Simulation summary

- the gas-phase dissociative ionization e⁻ + HfH3Cl → HfH3⁺ + Cl + 2 e⁻: ωB97M-V//ωB97X-D3(BJ) (remark: not checked against measurements) thermochemical threshold energy at 0 K 12.92 eV
- gas-phase dissociative ionization e⁻ + SnMe3(NCO) → SnMe3⁺ + NCO + 2 e⁻: r²SCAN-D4//ωB97X-D3(BJ) (remark: not checked against measurements) thermochemical threshold energy at 0 K 10.42 eV
- gas-phase dissociative ionization e⁻ + GeH2(NMe3) → GeH2 + NMe3⁺ + 2 e⁻: ωB97M-V//ωB97X-D3(BJ) (remark: not checked against measurements) thermochemical threshold energy at 0 K 8.88 eV
- the gas-phase dissociative ionization e⁻ + [InH3]2 → InH3⁺ (as loosely held pieces) + InH3 + 2 e⁻: B2GP-PLYP-D3(BJ)//ωB97X-D3(BJ) (remark: not checked against measurements) thermochemical threshold energy at 0 K 10.50 eV
- RuHCl + H⁻ channel of DEA to gaseous RuH2Cl: B2GP-PLYP-D3(BJ)//ωB97X-D3(BJ) (remark: not checked against measurements; a species has a lower, rearranged form; a ground state's spin is unsure) thermochemical threshold energy at 0 K 1.99 eV
- dissociative electron attachment to gas-phase AsS producing As⁻ and S: r²SCAN-D4//ωB97X-D3(BJ) (remark: not checked against measurements) thermochemical threshold energy at 0 K 3.26 eV
- gas-phase dissociative ionization e⁻ + Ta(NEt2)3 → Ta(NEt2)2 + NEt2⁺ (rearranged) + 2 e⁻: ωB97M-V//ωB97X-D3(BJ) (remark: not checked against measurements) thermochemical threshold energy at 0 K 8.72 eV
- the gas-phase dissociative electron attachment e⁻ + Ni(OMe)2 → Ni(OMe)⁻ + OCH3: CCSD(T)//ωB97X-D3(BJ) (remark: not checked against measurements; a ground state's spin is unsure; an electronic state is unsure) thermochemical threshold energy at 0 K 2.77 eV
- gas-phase dissociative ionization e⁻ + Co(MeCp)2 → Co(MeCp)⁺ + MeCp + 2 e⁻: r²SCAN-D4//ωB97X-D3(BJ) (remark: not checked against measurements) thermochemical threshold energy at 0 K 10.55 eV
- gas-phase dissociative electron attachment e⁻ + SiF(NMe2) → SiF + NMe2⁻: PBE0-D3(BJ)//ωB97X-D3(BJ) (remark: not checked against measurements) thermochemical threshold energy at 0 K 3.63 eV
- gas-phase dissociative ionization e⁻ + AlH2(NHtBu) → AlH(NHtBu) + H⁺ + 2 e⁻: CCSD(T)//ωB97X-D3(BJ) (remark: not checked against measurements) thermochemical threshold energy at 0 K 17.24 eV
- gas-phase dissociative ionization e⁻ + SiHMeCl2 → SiMeCl2⁺ + H + 2 e⁻: PBE0-D3(BJ)//ωB97X-D3(BJ) (remark: not checked against measurements) thermochemical threshold energy at 0 K 11.04 eV